rev-vdW-DF2 predicts that the surface reaction CH3CH2OH* → CH2CH2OH* + H* over Rh(111) in the presence of 1.9 adsorbed acac groups per nm² (1.57 nm² cell, acac: acetylacetonate) (remark: this method missed its lab check on clean surfaces' barriers; the clean surface's cell may differ in width) has a transition-state destabilization relative to the clean surface, both energies referenced to the gas (positive = less stable) of -0.07 eV.
LDA on r²SCAN+rVV10 geometries predicts that an isolated slab with 6 metal-atom layers built from bulk P21/c HfO2 in the (-111) orientation (H2O coverage of 2 per face, 2 Gd in place of Hf and 1 missing O per 44 Å² cell, dopants in the second cation plane from the surface) (remark: the same calculation in r2SCAN+rVV10 missed its lab check) has an E_seg relative to the slab center (negative favors segregation) of -0.301 eV per Gd.
B2GP-PLYP-D3(BJ)//ωB97X-D3(BJ) gives the gas-phase dissociative ionization e⁻ + La(iPr-fmd)3 → La(iPr-fmd)2 + iPr-fmd⁺ (rearranged) + 2 e⁻ (iPr-fmd: N,N'-diisopropylformamidinato) (remark: not checked against measurements) a thermochemical reaction threshold ΔE(0 K) of 10.75 eV.
RPBE ΔSCF on r²SCAN+rVV10 geometries gives a C atom (in C7H9; bonded to 3 C) of the adsorbed product of the step Ru(EtCp)2 → Ru(EtCp)* + EtCp* on Ir(111), with a quarter layer of O in fcc hollows (2×2) (coverage 0.98 per nm²) (remark: not checked against measurements; the product may have lower forms) a core-level C 1s binding-energy shift (relative to C bonded to 3 C and Ru in gaseous Ru(EtCp)2, after adding the adsorbate-free surface's work function) of -0.91 eV.
HSE06 on r²SCAN geometries gives an O atom (bonded to 1 In and 2 Ga at 1.88 to 2.21 Å) in indium gallium oxide (amorphous, 1 In per 2 Ga) (undefected host, quenched structure no. 6) (remark: such values missed their lab check; a learned potential made the glass) a ¹⁷O quadrupole coupling constant (C_Q) of 6.50 MHz.
LDA predicts that wurtzite ZnS with Cd on 16.7% of the cation sites (stress-free, one quasi-random Zn40Cd8S48 cell) (remark: not checked against measurements) has an ε⊥(0) relative to c at fixed strain of 8.69, a clamped static relative permittivity along the c axis of 9.21, an electronic dielectric constant in the basal plane of 6.14 and an optical dielectric constant along the c-axis of 6.27.
LAK on r²SCAN geometries gives an O atom (neighbours Ga at 1.90 Å (which has 3 O), Ga at 1.99 Å (6 O), Ga at 2.01 Å (4 O), Ga at 2.24 Å (5 O); 2.77 Å from the defect) at an O vacancy holding one H (charge 0; as H on metal; the missing O was bonded to 3 Ga; nearest metals Ga at 2.0 Å, Ga at 2.1 Å, Ga at 2.1 Å, Ga at 3.0 Å and Ga at 3.2 Å) in amorphous Ga2O3 (remark: a learned potential made the glass; this form is never the stable one in HSE06) a s-orbital spin population in the atom's PAW sphere of 0.006 electrons and a l = 1 projected spin population in the atom's PAW augmentation sphere of 0.061 electrons.
PBE0-D3(BJ) on r²SCAN+rVV10 geometries gives the reaction La-O + H2 → La-H + H-O of one molecule with one La-O bond in a-La2Si2O7 (single representative site, r(La–O) = 2.43 Å, 8 O on the attacked La, 1 Si + 2 La on the leaving O, angles to the bond 108°/157°) (remark: barely checked against measurements; a learned potential made the glass; other bonds change too; probably about 0.2 eV too low, to judge by coupled cluster on molecules; the search is unsure in glasses with a metal; the attacked bond doesn't fully break) a transition state energy ETS (referenced to the free gas and pristine glass) of 1.57 eV.
HSE06 (partly with r²SCAN force constants) + T-matrix and Boltzmann transport gives a Mg_Sn center in rutile tin(IV) oxide (net charge -1, 1 unpaired e⁻, 1E20 defects/cc, free-carrier scattering omitted) (remark: the same calculation in r2SCAN missed its lab check on dopants that give free carriers; the defect's scattering is probably a little low; leaves out scattering by the defect's spin or reorientation; the change in the bonds probably reaches beyond the atoms calculated) a ⟨τph-def⁻¹⟩ at 1.5 THz of 2.7 ns⁻¹, a ⟨τph-def⁻¹⟩ at 2 THz of 8.4 ns⁻¹, a ⟨τph-def⁻¹⟩ at 3 THz of 44 ns⁻¹, a ⟨τph-def⁻¹⟩ at 4 THz of 71 ns⁻¹, a ⟨τph-def⁻¹⟩ at 6 THz of 100 ns⁻¹ and a ⟨τph-def⁻¹⟩ at 8 THz of 110 ns⁻¹.
rev-vdW-DF2 gives the reaction CH* → C* + H* on Si-terminated tetragonal WSi2(112) precovered with 4.8 F per nm² (simulation cell of 1.24 nm² in the surface plane) (remark: not checked against measurements; the surface itself rearranges) a reaction energy with each species adsorbed separately of 1.14 eV.
r²SCAN+rVV10 gives the etch step (*N)2(*NH)SiF + H2O(g) → (*N)(*NH)SiF(OH) + *NH (H2O breaking the Si-N back bond (to *N)) on β-Si3N4(0001) (F: 6.0 nm⁻², NH: 6.0 nm⁻²) (periodic slab with a lateral area of 1.50 nm²) (remark: not checked against measurements) an adsorption energy of the pre-reaction complex (negative if exothermic) of -0.45 eV, a product energy relative to the separated reactants of 0.65 eV and a reaction energy at the most favourable site found (product relative to separated reactants) of 0.01 eV.
r²SCAN+rVV10//rev-vdW-DF2 gives the reaction Al(dmap)Cl* → AlCl* + dmap* on Al-terminated NiAl(100) (dmap: 1-dimethylamino-2-propoxide) (remark: the same calculation in rev-vdW-DF2 missed its lab check; DFT didn't follow the whole path) a forward activation barrier from the adsorbed reactant of 0.93 eV.
rev-vdW-DF2 gives the reaction Sc(acac)3* → Sc(acac)2* + acac* on Al/Sc-terminated Al3Sc(111) precovered with 3.4 C2H5 per nm² (2.03 nm² cell, acac: acetylacetonate) (remark: DFT didn't follow the whole path) a scandium-oxygen distance in the activated complex (bond being broken) of 2.65 angstrom, a magnitude of the TS imaginary frequency with the slab atoms held fixed of 79 cm-1, a net charge on the adsorbate at the saddle point (Bader partitioning) of -2.36 e and a zero-point energy correction to the forward activation energy of -0.01 eV.
HSE06 gives S on N's site with added H near the interface of Al2O3 on GaN(0001) (interface 1 (Al2O3 on Ga-polar GaN(0001)), 4.1 Å into the GaN) (remark: one site in one model; its depth differs with its charge; not checked against measurements) a binding energy relative to an isolated H atom (positive if bound) with the Fermi level at the valence band maximum of GaN of 3.58 eV and an energy released on binding a free H atom with the Fermi level in the middle of the GaN band gap of 1.97 eV.
HSE06 ΔSCF on r²SCAN+rVV10 geometries predicts that a Ta atom (in C12H29N3Ta; bonded to 3 N, and to 2 O of the surface) of the adsorbed product of the step O-H* + Ta(NtBu)(NEt2)3 → O-Ta(NtBu)(NEt2)2* + HNEt2 on amorphous Ta2O5 surface with OH at an areal density of 4.7 nm⁻² (0.79 nm⁻² coverage) (remark: its lab check passed, but had no case like this; one small patch, and a learned potential made the glass; the surface is metastable, as it has a lower form; the product may have lower forms; less sure for a transition metal in a compound) has a ΔBE(Ta 4f7/2) vs. the substrate peak of -2.95 eV.
r²SCAN+rVV10 on r²SCAN geometries predicts that interstitial Ca in Si-rich a-SiN:H (13 at.% H) (Fermi level at the middle of the band gap) (remark: not checked against measurements; the glass is a bond-switching model; no lower charge was tried) has a preferred charge state of 0.00 e.
r²SCAN on HSE06 geometries predicts that a Pt_C center in diamond (carbon) (charge -1, spin 3/2, about Td symmetry, nucleus: C with 4 C at 1.52 to 1.55 Å, 3.94 Å from the atom with the most spin, mean of 12 alike) has a site spin magnetisation (Voronoi-cell integration) of 0.031 electrons.
rev-vdW-DF2 gives the dissociation of adsorbed HCOOH into adsorbed COOH and H on (CH3)3CN-precovered Mo(321) (3.0 (CH3)3CN per nm²) (simulation cell of 1.67 nm² in the surface plane) (remark: this method missed its lab check on clean surfaces' barriers; the layer has a lower arrangement that the search missed; counts from the reactant's rearranged layer; the search may have missed a lower arrangement of the layer; the clean surface's cell may differ in width) a transition-state destabilization relative to the clean surface, both energies referenced to the gas (positive = less stable) of 0.20 eV.
LAK on r²SCAN geometries predicts that a Zn atom (bonded to 4 O; to 5 O without the defect; 3.47 Å from the defect) at an O vacancy holding one H (charge -1; as H on metal; the missing O was bonded to 1 In and 2 Ga; nearest metals Ga at 1.8 Å, In at 2.4 Å, Ga at 2.8 Å, In at 3.4 Å and Ga at 3.5 Å) in amorphous indium gallium zinc oxide with an atomic ratio of In:Ga:Zn = 3:2:1 (remark: such values missed their lab check; a learned potential made the glass; it may ionize in a larger cell; metals trap two of the electrons, and in HSE06 such forms are almost never as stable as charge +1) has a ⁶⁷Zn quadrupole coupling constant (C_Q) of -27.0 MHz.
HSE06 on r²SCAN geometries predicts that an O atom (bonded to 3 In and 1 Ga; to 2 In and 2 Ga without the defect; 3.57 Å from the defect) at an O vacancy (charge +2; the missing O was bonded to 2 In, 1 Ga and 1 Zn; nearest metals In at 1.9 Å, Ga at 2.0 Å, In at 2.6 Å, In at 2.9 Å and Zn at 3.2 Å) in amorphous indium gallium zinc oxide with an atomic ratio of In:Ga:Zn = 3:1:2 (remark: such values missed their lab check; a learned potential made the glass; includes a lasting rearrangement of the glass) has a ¹⁷O quadrupole coupling constant (C_Q) of 2.30 MHz.
r²SCAN+rVV10 gives a surface As atom (bonded to 3 In, and to Zn of the adsorbate; 0.3 Å below the adsorbate-free surface's top heavy atom) beside the adsorbed product of the step ZnEt2 → ZnEt* + Et* on clean InAs(110) (0.64 nm⁻² coverage) (remark: the product may have lower forms) a shortest As–In bond length of 2.62 angstrom, a max. As-In bond distance of 2.80 angstrom and an As(surface)-Zn(adsorbate) bond distance of 2.33 angstrom.
HSE06 on r²SCAN+rVV10 geometries predicts that polar orthorhombic (Pca21) ZrO2 with Ge on 3.12% of the cation sites and Sn on 3.12% of the cation sites (stress-free, one quasi-random Zr30GeSnO64 cell, lowest unconstrained path found for polarization reversal in 32 formula units) (remark: not checked against measurements) has a switching barrier Eb of 11.7 meV per formula unit.
B3LYP-D4/C-PCM with no outer waters gives As(C6H4O2)2(OH)2⁻ (aq) (octahedral, singlet, ligand bound by 4 phenolic O; ligand, in any protonation state: catecholate) a largest harmonic wavenumber of 3782 cm-1.
r²SCAN+rVV10//rev-vdW-DF2 gives the reaction CHC(CH)O* → CHCO* + CH* on Al/Ru-terminated RuAl(110) (remark: the same calculation in rev-vdW-DF2 missed its lab check; the slab's lower magnetic state isn't used) a forward activation barrier from the adsorbed reactant of 0.47 eV.